one Mn atom on free-standing pristine monolayer 1H-WSe2, at 6% biaxial tension, where it lands
functional: r²SCAN+rVV10
Bader effective charge of Mn, positive for electron loss: 0.72 e
nearest-neighbor Mn–Se distance: 2.66 Å
nearest-neighbor Mn–W distance: 3.23 Å